Calculated properties

| formula | symmetry | theory | CBM effective mass [m_0] |
|---|---|---|---|
| Na2Li2ZrS2O2 | C2/m | r2SCAN | 1.64 |